Simulation summary

hydroxylated hexagonal La2O3(0001) (10.0 OH/nm²), surface O atom (bonded to H and 3 La, and to Hf of the adsorbate; donating an H bond to N; 0.1 Å below the adsorbate-free surface's top heavy atom) beside the adsorbed product of the step O-H* + Hf(NMe2)4 → O-Hf(NMe2)3* + HNMe2, surface coverage 0.83 nm⁻² | PBEsol ΔSCF on r2SCAN+rVV10 geometries (remark: its lab check passed, but had no case like this; one of several forms of this termination; the surface is metastable, as it has a lower form; the product may have lower forms; a little less sure, as it converged slowly) | O 1s binding energy (referenced to the vacuum level of the adsorbate-free surface, calibrated to one measured line) 534.18 eV
oxidative addition reaction RhCl(PF3) + N2H4 → Rh(NH2)2Cl(PF3) in the gas phase | ωB97X-D3(BJ) (remark: the path may end in a higher isomer of the product) | distance between the formerly bonded N atoms in the product 3.60 Å | Mayer bond order between the formerly bonded N atoms in the product 0.20 | length of the new rhodium–nitrogen bond in the reaction product 1.86 Å | Mayer bond order (MBO) of the newly formed Rh–N bond in the product 1.18 | partial charge on the product's rhodium atom (Hirshfeld scheme) 0.36 e
CH3CO adsorbed on the Cu (111) facet | rev-vdW-DF2 (remark: this method missed its lab check) | formation energy referenced to gas-phase CH4, H2O and H2 2.62 eV
4H-SiC(0001), with one H on each top Si atom, N atom (in N2, which has no bond to the surface; bonded to N; accepting an H bond from O; one of 2 alike) of reacted N2O (split into N2 (with no bond to the surface) and OH (with H from the slab, on Si)), coverage 1.02 per nm² | PBEsol ΔSCF on r2SCAN+rVV10 geometries (remark: other products may be lower; less sure, as electrons probably drifted into a level that the hole pulls down; a charge-transfer final state, so the main line may lie higher) | N 1s binding energy (referenced to the vacuum level of the adsorbate-free surface, calibrated to one measured line) 407.28 eV
InGaZnO4 with an amorphous structure, O atom (bonded to 2 In, 1 Ga and 1 Zn; 3.23 Å from the defect) at an O vacancy holding two H (charge +2; as one H on metal and a hydroxyl; the missing O was bonded to 1 In and 2 Ga; nearest metals Ga at 1.9 Å, Ga at 2.1 Å, In at 2.3 Å, Zn at 2.9 Å and Zn at 3.1 Å) | LAK on r2SCAN geometries (remark: such values missed their lab check; a learned potential made the glass; includes a lasting rearrangement of the glass) | C_Q (e²qQ/h) of ¹⁷O 4.92 MHz
ferroelectric orthorhombic HfO2, S_i diffusion, path: the lowest for long-range travel along one line, charge -2 | DFT (r2SCAN) (remark: a rival form or path lies close; not checked against measurements) | volume of migration, defined as +∂E_m/∂p -0.7 Å³ | rate of change of the diffusion barrier with equibiaxial tensile strain in the (001) plane 53 meV/% | change in migration barrier per unit tensile strain, uniaxial stress along [100] -10 meV/%
one Mo atom on free-standing nanoporous graphene with a F-terminated one-ring pore (6 C atoms removed, 6 rim atoms each bonded to one F), at its adsorption site | r2SCAN+rVV10 (remark: this method missed its lab check) | absolute out-of-plane displacement from the sheet mid-plane 2.00 Å
β-Si3N4, osmium-on-silicon substitution, M_tot = 1 μ_B at q = -5, M_tot = 0 μ_B at q = -6 | HISS (remark: an unsure charge correction) | total mass-weighted distortion ΔQ (-5/-6) 1.17 amu^½ Å | ΔR_max between charge states -5 and -6 0.08 Å
the aqueous cleavage of the In-N bond of In(OH)F(H2O)-NHIn(OH)2(H2O) (a cluster model of InN) by HCl, 3 further explicit waters, etchant at 1 mol/L, its parts already together, a path on which the metal first binds the new group | LC-ωPBE-D3(BJ)/SMD//B3LYP-D4 (remark: this method missed its lab check; includes the metal's uptake of water; the metal may hold too few waters; forms with a further bridge, which can be much lower, were left out) | relative Gibbs energy of the pre-reactive complex (25 °C, separated reactants as zero) -72.2 kJ/mol | relative Gibbs energy of TS1 (In-Cl formation, 25 °C, separated reactants taken as zero) -42.3 kJ/mol | ΔG of the intermediate vs. separated reactants (bond intact, new ligand other than H2O on the metal, 25 °C) -89.8 kJ/mol | Gibbs energy at 25 °C of the second transition state, where the indium–nitrogen bond breaks, referenced to infinitely separated reactants -17.6 kJ/mol | ΔG of the product complex vs. separated reactants (25 °C) -79.2 kJ/mol
a 4-layer stack of WSe2 in AbA BcB CaC BcB stacking, sites lettered from the bottom, anions in capitals | HSE06-D3(BJ) on r2SCAN+rVV10 geometries (remark: not checked against measurements) | electrostatic potential of the top vacuum region relative to the bottom one -45.5 mV | 2D electric polarization along the upward surface normal -0.403 pC/m
an isolated pair of neutral O and Ar atoms, lowest electronic state found, relative to the separate atoms | scalar-relativistic MP2 (remark: not checked against measurements) | E_int at R = 2.4 Å 0.228 eV | E_int at R = 2.6 Å 0.089 eV | E_int at R = 2.8 Å 0.027 eV
Pt(111)/w-Al0.67Sc0.33N(0001)/Pt(111) capacitor in short circuit, thickness 6 cation planes, cation-ordered alloy (zigzag chains of the less abundant cation), fcc-Pt strained in plane to the ferroelectric, atomically sharp interfaces, monodomain | r2SCAN+rVV10 (remark: this method missed its lab check; the film is so thin that its interfaces distort its middle; includes any change in the interface's bonding) | change in electron Schottky barrier height on polarization reversal (P away from minus toward the electrode) -0.21 eV | electron barrier change ΔΦ_n upon switching, scaled to the thick-film limit (polarization away from the electrode minus toward it) -0.20 eV | eff. screening length -0.008 Å
In at the Σ9 (114)[1-10] symmetric tilt grain boundary in bcc Mo, one solute atom per 0.84 nm² | RPBE (remark: the same calculation in r2SCAN missed its lab check) | ΔE_seg for the most stable segregation site, bulk Mo substitutional reference (negative = attractive) -1.44 eV
bare Ir(111), C atom (bonded to 3 H and N; one of 6 alike) of intact adsorbed SiH(NMe2)3, coverage 0.98 per nm² | r2SCAN on r2SCAN+rVV10 geometries (remark: at best metastable, as a reacted form is lower) | net Bader charge of the carbon atom in the ground state 0.34 e | QTAIM charge of C in the presence of the core hole, including the hole's charge -0.76 e | increase in the adsorbate's Bader electron population with the core hole (an overestimate of the charge transfer) 0.41 | range of initial-state C 1s core-level shifts among like atoms (max − min) 0.14 eV
GdScO3 with the perovskite structure, (001)-oriented film under +1% biaxial strain, space group P21/m, pseudocubic setting with a ≤ b | DFT-PBEsol (remark: not checked against measurements) | lattice parameter a 3.978 Å | lattice constant b 3.978 Å | c-axis length 3.910 Å | cell volume divided by the number of formula units 61.81 Å³ | mean angle subtended at a shared anion by adjacent octahedral cations 141.0 degrees | largest departure of a unit-cell angle from 90° 3.0 degrees
acid dissociation [Pb(OH)2(H2O)2] ⇌ [Pb(OH)3]⁻ + H2O + H⁺ in aqueous solution | ωB97M-V/SMD//B3LYP-D4 with 12 explicit outer waters (remark: this method missed its lab check; the method's mean absolute error on like measurements is 1.6 log units) | dissociation constant (pKa, 25 °C) 11.9 | standard-state reaction Gibbs free energy (25 °C) 68.1 kJ/mol